Sc3Co2Al4 (P-6), spins ferromagnetic
functional: MS0
electronic DOS in a window of about ±0.2 eV centered on the Fermi energy: 0.534 states/eV per atom
electron spin polarization in an energy window around EF: -9.36 %
maximum local spin moment: 0.745 Bohr magnetons

Ge2H2S3 (R-3, no. 148), -0.75% (0001) biaxial strain
functional: evGW@r²SCAN
theoretical bandgap: 5.15 eV

MoNbTe6W (P3m1, no. 156)
functional: rVV10
softest optical mode frequency at q = 0 (negative if unstable): 18.26 cm⁻¹

PdSi4Ti2Zr (Pm, no. 6), +1.6% (010) biaxial strain
functional: PET-OMAD-S (machine-learned potential)
mean atomic volume: 15.5 A^3/atom

CaMg4O6Sr (C2/m, no. 12)
functional: HSE06 hybrid DFT
theoretical minimum direct band gap: 4.984 eV

LiNbS2 (P-6m2, no. 187)
functional: r2SCAN meta-GGA
formation energy per atom: -1.48 eV/atom

C8H10N14O4 (P-1, no. 2), -1% (001) biaxial strain
functional: r²SCAN+D4
theoretical minimum direct band gap: 2.368 eV

HfPd2Se6 (C2/m, no. 12), +1% (010) biaxial strain
functional: rVV10
mean atomic volume: 24.3 A^3/atom

MoNb2Ru (P4/mmm, no. 123)
functional: r2SCAN meta-GGA
elastic modulus C33: 432.4 GPa
elastic modulus C44: 78.97 GPa
Hill-averaged Poisson ratio: 0.318
vL (polycrystal): 6.157 km s⁻¹
transverse sound velocity vt of the polycrystalline aggregate: 3.181 km s⁻¹
elastic-constant Debye temperature TD: 418.6 K

PdSn4 (Ccce)
functional: DFT-LDA
electronic DOS in a window of about ±0.2 eV centered on the Fermi energy: 0.318 states/eV per atom

C4Si3Ta (Amm2, no. 38)
functional: DFT (PBEsol)
formation energy per atom: 0.04 eV/atom

fluorite-type platinum dialuminide (Fm-3m, no. 225), uniaxially strained by +2% along [111]
functional: EAM (force field)
strain-induced change in total energy: -1.693 meV per atom
stress along the uniaxial loading direction (positive for tension): -1.706 GPa